Computed values

* CaScRuO6 in P-31c: r2SCAN Drude plasma frequency 0.53 eV, Fermi velocity v<sub>F</sub> (rms) 0.90 ×10⁵ m/s, resistivity–mean free path product (ρλ) 168 ×10⁻¹⁶ Ω m², min. plasma freq. 0.48 eV, maximum plasma energy ħω_p 0.56 eV, ρλ product along the best axis 156 ×10⁻¹⁶ Ω m²
* Zr-Ir-Zn compound Zr<sub>3</sub>Ir<sub>2</sub>Zn in P4/mmm, tetragonal: r2SCAN Drude plasma frequency 4.86 eV, Fermi velocity v<sub>F</sub> (rms) 5.11 ×10⁵ m/s, resistivity–mean free path product (ρλ) 11.1 ×10⁻¹⁶ Ω m², min. plasma freq. 3.35 eV, maximum plasma energy ħω_p 5.47 eV, ρλ product along the best axis 8.86 ×10⁻¹⁶ Ω m²
* Y-Al compound Y<sub>5</sub>Al in P4/mmm, tetragonal: r2SCAN Drude plasma frequency 2.58 eV, Fermi velocity v<sub>F</sub> (rms) 3.23 ×10⁵ m/s, resistivity–mean free path product (ρλ) 25.4 ×10⁻¹⁶ Ω m², min. plasma freq. 0.95 eV, maximum plasma energy ħω_p 3.09 eV, ρλ product along the best axis 17.8 ×10⁻¹⁶ Ω m²
* strontium palladium silicide (SrPd<sub>6</sub>Si<sub>6</sub>) in Ibam, orthorhombic: r2SCAN Drude plasma frequency 2.95 eV, Fermi velocity v<sub>F</sub> (rms) 4.34 ×10⁵ m/s, resistivity–mean free path product (ρλ) 26.4 ×10⁻¹⁶ Ω m², min. plasma freq. 2.69 eV, maximum plasma energy ħω_p 3.30 eV, ρλ product along the best axis 23.0 ×10⁻¹⁶ Ω m²
* La3AgN3 in #123: r2SCAN Drude plasma frequency 3.05 eV, Fermi velocity v<sub>F</sub> (rms) 4.56 ×10⁵ m/s, resistivity–mean free path product (ρλ) 27.0 ×10⁻¹⁶ Ω m², min. plasma freq. 2.17 eV, maximum plasma energy ħω_p 3.40 eV, ρλ product along the best axis 22.5 ×10⁻¹⁶ Ω m²
* Ti2TaAl3 in Cmmm: r2SCAN Drude plasma frequency 4.94 eV, Fermi velocity v<sub>F</sub> (rms) 5.09 ×10⁵ m/s, resistivity–mean free path product (ρλ) 10.7 ×10⁻¹⁶ Ω m², min. plasma freq. 4.63 eV, maximum plasma energy ħω_p 5.26 eV, ρλ product along the best axis 9.96 ×10⁻¹⁶ Ω m²
* Sr<sub>3</sub>CaAs<sub>2</sub>N in Immm, orthorhombic: r2SCAN+rVV10 Drude plasma frequency 2.16 eV, Fermi velocity v<sub>F</sub> (rms) 3.54 ×10⁵ m/s, resistivity–mean free path product (ρλ) 39.9 ×10⁻¹⁶ Ω m², min. plasma freq. 1.10 eV, maximum plasma energy ħω_p 2.88 eV, ρλ product along the best axis 24.6 ×10⁻¹⁶ Ω m²
* calcium gallium nitride (Ca<sub>2</sub>GaN) in Cmcm, orthorhombic: r2SCAN Drude plasma frequency 2.66 eV, Fermi velocity v<sub>F</sub> (rms) 4.14 ×10⁵ m/s, resistivity–mean free path product (ρλ) 32.5 ×10⁻¹⁶ Ω m², min. plasma freq. 1.06 eV, maximum plasma energy ħω_p 3.53 eV, ρλ product along the best axis 21.0 ×10⁻¹⁶ Ω m²